Within LAK on r2SCAN geometries, an O atom (bonded to 3 In and 1 Ga; 2.92 Å from the defect) at an O vacancy (charge 0; the missing O was bonded to 3 In and 1 Ga; nearest metals Ga at 1.8 Å, In at 2.0 Å, In at 2.3 Å, In at 2.6 Å and Ga at 3.6 Å) in non-crystalline InGaZnO4 (remark: such values missed their lab check; a learned potential made the glass; it may ionize in a larger cell) is found to have a ¹⁷O quadrupole coupling constant (C_Q) of -2.82 MHz.